Simulation summary

| Formula | Space group | System | Theory | Remark | Ionisation potential from a semi-local functional [eV] | χ (semilocal DFT) [eV] |
|---|---|---|---|---|---|---|
| Ba2SbH (10-14) | R-3m | against: InP | r2SCAN+rVV10 | a learned potential puts a cut that couldn't be used 0.06 J/m² lower; the crystal distorts in a learned potential | 3.53 | 1.99 |
| ordered Mg0.2Hg0.8Te (1 0 0) | I-4 | - | r2SCAN+rVV10 | - | 5.03 | 4.79 |
| pyroxene-type BiGaO3 (0 0 1) | - | against: water | r2SCAN+rVV10 | - | 6.60 | 4.26 |
| KAlTe2 | C2/c | (001) surface | r2SCAN+rVV10 | - | 4.99 | 2.51 |
| Hf3SnO8 | P2 | (001) surface, against: InP | r²SCAN | - | 7.57 | 3.16 |
| Sn4(CO3)Cl6·H2O (0 0 1) | P21/m | - | r2SCAN+rVV10 | - | 6.46 | 3.25 |
| Bi2WO6 (0 1 0) | Aea2 | against: GaAs | r2SCAN+rVV10 | - | 7.56 | 5.25 |
| YGa3N4 (0 1 0) | Cm | atoms: as cut | r2SCAN+rVV10 | - | 5.10 | 3.39 |
| Hg2Nb2O7 pyrochlore (2 1 1) | - | - | r²SCAN | - | 7.90 | 6.85 |
| Ba3Er2O5I2 | I4/mmm | (001) surface | r²SCAN | 4f levels left out | 6.63 | 2.34 |
| ordered GeTe0.5Se0.5 (11-20) | R3m | - | r2SCAN+rVV10 | - | 4.71 | 4.14 |
| double perovskite Sr2CuTeO6 (0 0 1) | - | against: InP | r2SCAN+rVV10 | - | 3.31 | 2.52 |